Simulation summary

Formula & Symmetry & Theory & Remark & E$_{form}$ [eV/atom] \\
\hline
Ba$_2$PtO$_2$F$_2$ & I4/mmm, #139 & HSE06 & doubtful: it includes the strain energy of another functional's geometry & -2.64 \\